DFT results

formula & space group & case & theory & remark & electron effective mass [m_e] \\
\hline
cubic LiNbIrAl intermetallic & No. 216 & - & HSE06 & - & 0.28 \\
triclinic C14H10P4 & No. 2 & - & r2SCAN+D3(BJ) & - & 1.08 \\
orthorhombic ordered NaIn0.5Ga0.5S2 & No. 38 & - & PBEsol & - & 0.23 \\
orthorhombic CS2 & No. 60 & - & PBEsol+D3 & doubtful & 1.70 \\
rhombohedral ordered Cd0.6Mg0.4Te & No. 160 & - & LDA & - & 0.08 \\
monoclinic potassium silver gold arsenide (K3Ag2AuAs2) & No. 12 & -1.2% (001) biaxial strain & r2SCAN & - & 0.24 \\
monoclinic C5FeO5 & No. 15 & +2% (001) biaxial strain & r2SCAN+rVV10 & - & 3.73 \\
tetragonal ordered Zr0.5Ti0.5GeO4 & No. 82 & under biaxial strain of +2.4% in the (001) plane, other dimensions fixed & mBJ & doubtful & 3.90 \\